Calculated properties

* In9Sn2Bi intermetallic [P4/mmm, no. 123], point defect V(In)⁰ (site 4 of 4), 24-atom cell, from the pure elements: LDA (remark: doubtful: it includes the strain energy of another functional's geometry) defect formation enthalpy ΔHf 0.46 eV
* NbPt6Sn intermetallic [P4/mmm, no. 123], point defect H(i)⁰, 32-atom cell, from the pure elements: HSE06 (remark: doubtful: it includes the strain energy of another functional's geometry) defect formation enthalpy ΔHf 0.91 eV
* YRhGa intermetallic [Pnma, no. 62], point defect Ga(Rh)⁰, 24-atom cell, from the pure elements: r2SCAN defect formation enthalpy ΔHf 0.62 eV
* La5GaTe8 (lanthanum gallium telluride) [I-4, no. 82], point defect V(Te)⁰ (site 1 of 2), 28-atom cell, from the pure elements: PBEsol defect formation enthalpy ΔHf 2.98 eV
* Se2Te, point defect V(Te)⁰ in a sheet, 36-atom cell, Se-rich: PET-MAD-S 1.6 (machine-learned potential) defect formation enthalpy ΔHf 2.84 eV
* Mg2IrAl3 intermetallic [R-3m, no. 166], point defect Mg(Al)⁰, 24-atom cell, from the pure elements: PBEsol defect formation enthalpy ΔHf 0.46 eV
* Al3As5Ga3N [Pm, no. 6], point defect Al(As)⁰ (site 1 of 5), 24-atom cell, from the pure elements: HSE06 (remark: doubtful: it includes the strain energy of another functional's geometry) defect formation enthalpy ΔHf 3.54 eV
* CoNi7Ge4 (cobalt nickel germanide) [Pm, no. 6], point defect V(Ni)⁰ (site 5 of 7), 24-atom cell, from the pure elements: r2SCAN defect formation enthalpy ΔHf 0.56 eV
* Al5As4GaSb2 [P3m1, no. 156], point defect V(As)⁰ (site 3 of 4), 48-atom cell, from the pure elements: HSE06 (remark: doubtful: it includes the strain energy of another functional's geometry) defect formation enthalpy ΔHf 4.45 eV
* Ta3InB2 (tantalum indium boride) [P63/mmc, no. 194], point defect V(In)⁰, 36-atom cell, from the pure elements: AM05 (remark: doubtful: it includes the strain energy of another functional's geometry) defect formation enthalpy ΔHf 3.67 eV
* Sc2Mn3Al intermetallic [R-3m, no. 166], point defect Mn(Al)⁰, 24-atom cell, from the pure elements: r2SCAN (remark: doubtful) defect formation enthalpy ΔHf -0.02 eV
* ordered Cd0.8Zn0.2S0.2Te0.8 [Cm, no. 8], point defect Zn(Cd)⁰ (site 2 of 4), 30-atom cell, from the pure elements: vdW-DF2 (remark: doubtful: it includes the strain energy of another functional's geometry) defect formation enthalpy ΔHf -0.50 eV
* Cd5Se2Te3 [Imm2], neutral Te vacancy (site 2 of 2), 30-atom cell, from the pure elements: PET-OMat-S (machine-learned potential) defect formation enthalpy ΔHf 2.31 eV
* silver indium disulfide [R3m, no. 160], point defect V(S)⁰ (6-fold site), 28-atom cell, from the pure elements: r2SCAN defect formation enthalpy ΔHf 1.89 eV
* ScZrTi2P2 (scandium zirconium titanium phosphide) [I4mm, no. 107], point defect V(Ti)⁰, 30-atom cell, from the pure elements: r2SCAN+D3(BJ) defect formation enthalpy ΔHf 1.44 eV
* Ag2SnSb (silver tin antimonide) [P21/m, no. 11], point defect H(i)⁰, 32-atom cell, from the pure elements: rev-vdW-DF2 (remark: doubtful: it includes the strain energy of another functional's geometry) defect formation enthalpy ΔHf 0.75 eV
* BaCa3Pd [I4mm], neutral Ca-on-Ba antisite, 25-atom cell, from the pure elements: PBEsol defect formation enthalpy ΔHf -0.02 eV
* BCaGe2Ru2 [P4/mmm, no. 123], point defect V(B)⁰, 24-atom cell, from the pure elements: SCAN (remark: doubtful: it includes the strain energy of another functional's geometry) defect formation enthalpy ΔHf -0.72 eV
* IrNi3Ge2 (iridium nickel germanide) [Pmc21, no. 26], point defect V(Ge)⁰ (next to 4 Ir and 5 Ni), 24-atom cell, from the pure elements: PBEsol defect formation enthalpy ΔHf 2.54 eV
* Zr3Ta5C8 (zirconium tantalum carbide) [C2/m, no. 12], point defect V(Zr)⁰ (site 2 of 2), 48-atom cell, from the pure elements: PBEsol defect formation enthalpy ΔHf 6.68 eV
* Ag2BaGeSSe3 [P1, no. 1], point defect V(Se)⁰ (site 1 of 3), 32-atom cell, from the pure elements: HSE06 (remark: doubtful: it includes the strain energy of another functional's geometry) defect formation enthalpy ΔHf 1.82 eV
* S5SeZn6 [C222, no. 21], point defect V(S)⁰ (site 1 of 3), 24-atom cell, from the pure elements: N12 (remark: doubtful: it includes the strain energy of another functional's geometry) defect formation enthalpy ΔHf 3.87 eV
* CdZn3SnO6 (cadmium zinc tin oxide) [R3m, no. 160], point defect V(O)⁰ (next to 1 Zn), 33-atom cell, from the pure elements: PBEsol defect formation enthalpy ΔHf 2.75 eV
* Sr8BiSb5 (strontium bismuth antimonide) [I-4, no. 82], point defect V(Sb)⁰ (site 2 of 2), 28-atom cell, from the pure elements: vdW-DF3-opt1 (remark: doubtful: it includes the strain energy of another functional's geometry) defect formation enthalpy ΔHf 0.94 eV
* BaPt4Al6 intermetallic [P-6m2, no. 187], point defect Al(Pt)⁰ (9-fold site), 33-atom cell, from the pure elements: r2SCAN defect formation enthalpy ΔHf 3.10 eV
* Pb3SSe4Sn2 [I4/mmm, no. 139], point defect Pb(Sn)⁰, 30-atom cell, from the pure elements: SG4 defect formation enthalpy ΔHf -0.11 eV
* CaLaRh4In2 intermetallic [P-6m2, no. 187], point defect V(Ca)⁰, 32-atom cell, from the pure elements: r2SCAN+SOC (remark: doubtful: it includes the strain energy of another functional's geometry) defect formation enthalpy ΔHf 3.59 eV
* Zr6FeSi2 (zirconium iron silicide) [P31m, no. 157], point defect V(Zr)⁰ (14-fold site), 27-atom cell, from the pure elements: HSE06 (remark: doubtful: it includes the strain energy of another functional's geometry) defect formation enthalpy ΔHf 2.53 eV
* WGa4 [Im-3m], neutral W vacancy, 40-atom cell, W-rich: r2SCAN defect formation enthalpy ΔHf 4.51 eV
* Cd8S7Se [R3m], neutral S interstitial, 48-atom cell, from the pure elements: HSE06 (remark: doubtful: it includes the strain energy of another functional's geometry) defect formation enthalpy ΔHf 1.93 eV
* PdIn2 intermetallic [I4/mcm, no. 140], point defect V(In)⁰, 24-atom cell, In-rich: PBEsol defect formation enthalpy ΔHf 1.34 eV
* Rb2KPdF6 (rubidium potassium palladium fluoride) [I4/m, no. 87], point defect V(Rb)⁰, 30-atom cell, from the pure elements: HSE06 (remark: doubtful: it includes the strain energy of another functional's geometry) defect formation enthalpy ΔHf 3.36 eV